Simulation summary

Task: estimate the DFT-HSE06 result for BaI4 (P-1).
Answer: V/N 49.6 Å^3/atom

Task: estimate the DFT (LDA) result for Pb_W in β-tungsten diphosphide (1 in 12) (remark: doubtful: it includes the strain energy of another functional's geometry).
Answer: energy of substitution 5.63 eV

Q: What does DFT-r2SCAN give for a neutral Ni-on-Ir antisite (next to 12 Ir) in Ir3Ni (P4/mmm) (32-atom cell, Ir-rich)?
A: The energy of formation is 0.10 eV.

Q: What does SevenNet-l3i5 (machine-learned potential) give for TiLa2N2TeS (I4mm)?
A: The V/N is 20.6 Å^3/atom.

Task: estimate the DFT-PBEsol result for Cu3Ni2Y2 (C2/m) (remark: without LO-TO splitting).
Answer: highest-frequency Γ mode without LO–TO splitting 231 cm^-1

Task: estimate the DFT-r2SCAN result for a neutral C interstitial in Hf3NbC4 (Cmmm) (32-atom cell).
Answer: largest displacement magnitude among host-lattice atoms 0.463 angstrom

Q: What does r2SCAN+D3(BJ) give for O_S (site 3 of 5) in ordered SnS1.25Se0.25Te0.5 (Pm) (1 in 10)?
A: The density of electronic states g(E) within roughly 0.4 eV on either side of the Fermi level is 0.200 states/eV per atom.

Q: What does DFT-HSE06 give for Cd substituting for Y in YB4 (P4/mbm) (1 in 8)?
A: The energy of substitution is 5.06 eV.

Q: What does HISS give for the (001) surface of BaAgCrTe3 (P21/m) (9.5 Å film)?
A: The net magnetic moment μ is 0.50 μB/atom.

Task: estimate the DFT-PBEsol result for Ta substituting for W in a sheet of WOF3 (1 in 4).
Answer: density of electronic states g(E) within roughly 0.4 eV on either side of the Fermi level 0.397 states/eV per atom

Task: estimate the HSEsol result for a (111)-oriented Ni3Rh surface (Pm-3m) (4.1 Å film).
Answer: density of electronic states g(E) within roughly 0.2 eV on either side of the Fermi level 0.381 states/eV per atom, spin polarisation near the Fermi level -23.02 % and maximum atom-resolved spin moment 1.122 Bohr magnetons

Task: estimate the DFT-PBEsol result for a (100)-oriented In2Ni2Ca surface (I4/mmm) (8.6 Å film).
Answer: work function φ 4.00 eV

Task: estimate the MGGAC result for InMgLiO3 (Imm2) (remark: doubtful).
Answer: orientationally averaged effective hole mass (harmonic average) 1.189 m_0

Task: estimate the rVV10 result for MoNb2S5Se (Cm).
Answer: bulk modulus 52 GPa

Q: What does PBEsol+SOC give for a (0001)-oriented Pt3U surface (P63/mmc) (5.0 Å film) (remark: doubtful)?
A: The density of electronic states g(E) within roughly 0.2 eV on either side of the Fermi level is 1.790 states/eV per atom, the maximum atom-resolved spin moment is 1.118 Bohr magnetons and the magnitude of the largest atomic orbital magnetic moment is 1.360 Bohr magnetons.

Q: What does DFT (LDA) give for a (110)-oriented GaNi2Sc3 surface (P4/mmm) (11.2 Å film) (remark: doubtful: it includes the strain energy of another functional's geometry)?
A: The specific surface energy is 1.54 J/m2.